First-principles data

Task: estimate the r²SCAN+rVV10 result for a freestanding Hf$_{0.5}$Zr$_{0.5}$O$_{2}$ membrane with (001) faces and 6 cation layers, derived from the polar oIII polymorph (Pca2_1) (polar axis c, Hf and Zr in alternate planes, with 2 × (F⁻ added on the positive face and O replaced by F on the negative face) per 26 Å² cell, faces named by its polarization as cut) (remark: not checked against measurements; the film left that phase as it relaxed, and what it became depends on the search).
Answer: average cation Bader charge in cation layer 1 (counted from the positive polar surface) 2.68 e, average cation Bader charge in cation layer 2 (counted from the positive polar surface) 2.66 e, average cation Bader charge in cation layer 3 (counted from the positive polar surface) 2.66 e, average cation Bader charge in cation layer 4 (counted from the positive polar surface) 2.66 e, average cation Bader charge in cation layer 5 (counted from the positive polar surface) 2.66 e and average cation Bader charge in cation layer 6 (counted from the positive polar surface) 2.68 e

Q: What does r²SCAN+rVV10 give for a free-standing (111) film of 5 cation layers cut from monoclinic (P21/c) ZrO2 (with 4 H2O taken up on each face per 49 Å² cell) (remark: not checked against measurements)?
A: The mean QTAIM charge of the cations in cation plane 1 from the surface (top and bottom averaged) is 2.68 e, the mean QTAIM charge of the cations in cation plane 2 from the surface (top and bottom averaged) is 2.67 e and the mean QTAIM charge of the cations in cation plane 3 from the surface (top and bottom averaged) is 2.67 e.

Task: estimate the r²SCAN+rVV10 result for a freestanding HfO$_{2}$ membrane with (101) faces and 8 cation layers, derived from the polar oIII polymorph (Pca2_1) (polar axis along c, 1 HCl adsorbed on each surface per 36 Å² cell) (remark: not checked against measurements; it may have no barrier to the lower form; only metastable).
Answer: average cation Bader charge in cation layer 1 (counted from the positive polar surface) 2.61 e, average cation Bader charge in cation layer 2 (counted from the positive polar surface) 2.65 e, average cation Bader charge in cation layer 3 (counted from the positive polar surface) 2.66 e, average cation Bader charge in cation layer 4 (counted from the positive polar surface) 2.66 e, average cation Bader charge in cation layer 5 (counted from the positive polar surface) 2.67 e and average cation Bader charge in cation layer 6 (counted from the positive polar surface) 2.67 e